DFT results

Q: What does r2SCAN give for rhombohedral Zr₃N (R-3c, rhombohedral) (face: (0 1 2))?
A: The surface energy of the most stable (012) termination is 1.82 J/m2.